{"formula": "gas-phase ligand-exchange reaction HfCl4 + BH3 → HfHCl3 + BH2Cl", "xc": "collision-limit rate theory on PW6B95-D3(BJ)//ωB97X-D3(BJ)", "remark": "not checked against measurements; no saddle was found, and the real rate may be far lower", "log10 of the upper-bound bimolecular rate constant in cm³/(molecule·s) at 100 °C (high-pressure limit)": -21.7, "log10 of the upper-bound bimolecular rate constant in cm³/(molecule·s) at 200 °C (high-pressure limit)": -18.7, "log10 of the upper-bound bimolecular rate constant in cm³/(molecule·s) at 300 °C (high-pressure limit)": -16.8, "log10 of the upper-bound bimolecular rate constant in cm³/(molecule·s) at 400 °C (high-pressure limit)": -15.4}
{"formula": "amorphous InGaZnO4 cooled from the melt at 270 K/ps", "case": "O atom (bonded to 2 Ga and 1 Zn; 2.58 Å from the defect) at an O vacancy (charge +2; the missing O was bonded to 2 In, 1 Ga and 1 Zn; nearest metals In at 2.3 Å, Zn at 2.5 Å, In at 3.0 Å, Ga at 3.3 Å and Ga at 3.4 Å)", "xc": "LAK on r2SCAN geometries", "remark": "such values missed their lab check; a learned potential made the glass; includes a lasting rearrangement of the glass", "¹⁷O C_Q [MHz]": 5.19}
{"formula": "zinc-blende GaAs", "sg": "No. 216", "case": "interstitial hydrogen atom, minimum-energy configuration at every charge state", "xc": "DD-r2SCAN", "lowest principal value of the elastic dipole tensor for q = -1, E_F = E_VBM (positive = expansive) [eV]": 0.7, "middle eigenvalue of the elastic dipole tensor, charge state -1, E_F at the valence band maximum (positive for lattice expansion) [eV]": 1.9, "largest principal value of the elastic dipole tensor in charge state -1 with the Fermi level at the VBM (positive for lattice expansion) [eV]": 1.9}
{"formula": "clean Ru(0001)", "case": "reaction Ru(EtCp)(dmpd) → C14H19Ru* + H* (by C-H scission; Ru(EtCp)(dmpd) = (2,4-dimethylpentadienyl)(ethylcyclopentadienyl)ruthenium) at a full inhibitor layer of bis(dimethylamino)dimethylsilane (bound by SiMe2(NMe2)2 → SiC6H17N2* + ½ H2; 1.9 per nm²), 1.57 nm² slab cell, gas phase at 10 Pa", "xc": "transition-state theory on rev-vdW-DF2//r2SCAN+rVV10", "remark": "not checked against measurements; an unconfirmed saddle; assumes that the H is carried off; the inhibitors move aside, over an unknown barrier; with estimated vibrations", "lg(r_net / s⁻¹) per site, competing pathways excluded, T = 150 °C": -5.0, "lg(r_net / s⁻¹) per site, competing pathways excluded, T = 250 °C": -4.2, "lg(r_net / s⁻¹) per site, competing pathways excluded, T = 350 °C": -3.7}
{"formula": "α-cristobalite SiO2(101) with 4.9 single silanols per nm²", "case": "O atom (in C7H9O2Si; bonded to H and Si; accepting an H bond from O, donating an H bond to O) of the adsorbed product of the step O-SiPh(OMe)2* + H2O → O-SiPh(OH)(OMe)* + MeOH (earlier: SiPh(OMe)3 binds at O-H and loses OMe as MeOH), coverage 0.61 per nm²", "xc": "HSE06 ΔSCF on r2SCAN+rVV10 geometries", "remark": "not checked against measurements; the product may have lower forms", "O 1s BE shift from O with 2 bonded H neighbors in H2O vapor [eV]": -1.54}
{"formula": "the gas-phase abstraction Ru(CH2CHCHCH2)(PhEt) + CH3 → Ru(cyclo[C(CHCH3)CHCHCHCHCH])(CH2CHCHCH2) + CH4", "case": "PhEt: ethylbenzene", "xc": "r2SCAN-D4//ωB97X-D3(BJ)", "remark": "the same calculation in ωB97M-V missed its lab check on activation energies", "enthalpy of activation at 298 K (doublet pathway, from separated reactants) [kJ/mol]": 22.7}
{"formula": "SiH2 adsorbed on the clean Co(0001) surface", "case": "molecular adsorption, coverage 1.19 nm⁻²", "xc": "vdW-DF2", "shortest interfacial Si-Co bond, adsorbate Si to substrate Co [Å]": 2.29}
{"formula": "diamond cubic Si", "sg": "No. 227", "case": "interstitial carbon atom neighboring an interstitial carbon atom, charge -1, spin 1/2, about Cs symmetry, nucleus: Si with 4 Si at 2.32 to 2.36 Å, 5.12 Å from the atom with the most spin, mean of 2 alike", "xc": "r2SCAN on HSE06 geometries", "N↑ − N↓ in the atom's Voronoi cell [electrons]": 0.017}
{"formula": "bare TiN(100) slab", "case": "reaction Ru(dmbd)(CO)3 → Ru(CO)3* + dmbd* (Ru(dmbd)(CO)3 = tricarbonyl(2,3-dimethylbutadiene)ruthenium) at a full inhibitor layer of ethanol (bound by EtOH → C2H5O* + ½ H2; 6.7 per nm²), less one molecule per cell,, in-plane cell area 1.78 nm²", "xc": "r2SCAN+rVV10", "remark": "not checked against measurements; a structure isn't fully relaxed; from a constrained structure, not a true saddle", "ΔE‡ relative to the separated reactants [eV]": 1.79, "change in transition-state energy due to the inhibitor (inhibited − uninhibited, most favorable site on each) [eV]": 2.85}
{"formula": "the Σ49 (9-14)[11-2] symmetric tilt grain boundary in bcc Mo", "xc": "RPBE", "remark": "the same calculation in r2SCAN missed its lab check", "grain boundary energy [J/m^2]": 2.087}
{"formula": "hydroxylated (001) surface of anatase TiO2 with 4.7 terminal OH groups per nm²", "case": "Si atom (bonded to N and 3 C) of intact adsorbed SiMe3(NMe2), 0.78 nm⁻² coverage", "xc": "HSE06 ΔSCF on r2SCAN+rVV10 geometries", "remark": "its lab check passed, but had no case like this; the real surface's full reconstruction is left out; at best metastable, as a reacted form is lower", "Si 2p3/2 BE (vs. E_vac of the adsorbate-free surface, one-point calibration to experiment) [eV]": 105.97}
{"formula": "gaseous SiH2(OH2)⁺", "case": "doublet, cation of: aquadihydridosilicon", "xc": "ωB97X-D3(BJ)", "zero-point vibrational energy (ZPVE) [eV]": 1.106, "lowest harmonic wavenumber ν̃_min [cm⁻¹]": 151, "highest ν_harm [cm⁻¹]": 3804}
{"formula": "V + Y system (two neutral atoms in free space)", "case": "lowest-energy state found, zero impact parameter, as a function of c.m. collision energy", "xc": "scalar-relativistic LDA", "remark": "not checked against measurements", "minimum internuclear distance at a collision energy of 1 eV [Å]": 1.654, "minimum internuclear distance at a collision energy of 3 eV [Å]": 1.582, "minimum internuclear distance at a collision energy of 10 eV [Å]": 1.446, "minimum internuclear distance at a collision energy of 30 eV [Å]": 1.264, "minimum internuclear distance at a collision energy of 100 eV [Å]": 1.025, "minimum internuclear distance at a collision energy of 300 eV [Å]": 0.802}
{"formula": "Cu(CF3C(O)CC(CF3)O) adsorbed on Al-terminated θ-CuAl2(001)", "xc": "r2SCAN+rVV10//rev-vdW-DF2", "remark": "the same calculation in rev-vdW-DF2 missed its lab check", "E_form (ref. Cu(s), H2O(g), CH4(g), HF(g), H2(g)) [eV]": 8.72}
{"formula": "the reaction Al(CH3)3I* → Al(CH3)3* + I* on Al/Sc-terminated Al3Sc(111)", "xc": "harmonic transition-state theory on rev-vdW-DF2", "remark": "this method missed its lab check on barriers; an adsorbate has partly split", "base-10 logarithm of the forward reaction rate constant in s⁻¹ at 200 °C": 11.1, "base-10 logarithm of the forward reaction rate constant in s⁻¹ at 300 °C": 11.2, "base-10 logarithm of the forward reaction rate constant in s⁻¹ at 400 °C": 11.4}
{"formula": "wurtzite Al0.75Sc0.25N with La on 16.7% of the cation sites", "case": "(0001) film at -2% biaxial strain, one quasi-random Al28Sc12La8N48 cell, uniform polarization reversal through the layered hexagonal structure", "xc": "DFT-LDA", "remark": "the same calculation in r2SCAN+rVV10 missed its lab check; real films switch at far lower fields", "intrinsic coercive field from max. dE/dP along the path, forward switching [MV/cm]": 34.0, "intrinsic switching field from the maximum slope of the energy path, backward [MV/cm]": 39.2}